Computed values

Fe3NiAu4 (P2/m) by LDA -> avg. distance from Ni to its 12 NNs 2.686 Å, avg. distance from Au to its 12 NNs 2.714 Å